According to rev-vdW-DF2, HCOO_ad on the iridium (211) facet already bearing Cp ligands at a surface density of 1.6 nm⁻² (surface cell area 1.82 nm²) has a minimum bond length from adsorbed-species oxygen to surface iridium of 2.08 Å, an intra-adsorbate O–C bond length of 1.27 Å and an intra-adsorbate C–H bond length of 1.10 Å.